We ran DFT-LDA on CsCoC4O4 in I-4, no. 82 and found that its mean atomic volume is 16.1 Å³ per atom.
When BaCaBi in P4/nmm is calculated with HSE06 hybrid DFT (remark: without LO-TO splitting), the top zone-centre optical mode is 193 cm⁻¹.
When Ir4ZnGa3 in R-3m, no. 166 is calculated with HSE06 hybrid DFT, the formation energy from the elements is -0.58 eV/atom.
When a freestanding sheet of NbS2 (niobium disulfide) (+1% uniaxial strain in its plane, at right angles to a shortest lattice vector) is calculated with DFT (PBEsol), the electronic DOS in a window of about ±0.2 eV centered on the Fermi energy is 0.611 states/eV per atom, the strain energy per atom is 0.623 meV per atom and the uniaxial stress (tension positive) is 0.829 N/m.
When W2MoVTe8 in P3m1 (+1.5% biaxial strain in the (0001) plane) is calculated with rev-vdW-DF2, the mean atomic volume is 25.8 Å³ per atom.
We ran PET-OMAD-S (machine-learned potential) on IrPt in Pm-3m, no. 221 and found that its ΔE relative to I41/amd is 354.0 meV per atom.
When C6H3F5O3Se in P-1, no. 2 (at 1 GPa) is calculated with HSE06+D3(BJ), the calculated minimum direct band gap is 4.771 eV.
When Co4Au in I4/m, no. 87 (spins alternating (001) planes) is calculated with HSE06 hybrid DFT, the net spin moment is 0.00 μB per atom.